DFT results

r2SCAN gives Na<sub>3</sub>Np<sub>3</sub>PuS<sub>8</sub> (R-3m) a saturation magnetization of 0.49 T and a spin polarization at the Fermi level of 100 %. r2SCAN gives Au<sub>8</sub>Zn<sub>2</sub>Sn (C2/m) an average interband ε₂ between 800 and 2500 nm of 42.